Simulation summary

dried amorphous SiO2 substrate with exposed, strained silicon sites and 1.4 × 10¹⁴ free OH groups per cm², surface O atom (bonded to Si, and to O of the adsorbate; 0.5 Å below the adsorbate-free surface's top heavy atom) beside adsorbed atomic O, adsorbed at an areal density of 0.69/nm² / PBEsol ΔSCF on r2SCAN+rVV10 geometries (remark: its lab check passed, but had no case like this; one small patch, and a learned potential made the glass; the surface is metastable, as it has a lower form; a bond of the surface opens; less sure, as electrons probably drifted into a level that the hole pulls down) / O 1s core-electron binding energy (CEBE) from the adsorbate-free substrate's vacuum level on a scale anchored to one measured line: 539.53 eV / ΔEB(O 1s) relative to the substrate line: 1.35 eV